DFT results

[r²SCAN] 4H-SiC, Ag_{Si} center, 4H polytype, hexagonal silicon site, q = -1, 2 unpaired spins (remark: rough, as its electronic state depends on the k-points; the force constants are rough; sensitive to a small gap between the defect's levels): Ag–C stretching force constant for the nearest C atom = 7.9 eV/Å², bond-stretching force constant between silver and each of its 2nd to 3rd closest carbon atoms = 6.4 eV/Å², k_stretch(Ag–C) for the 4th nearest C = 5.6 eV/Å²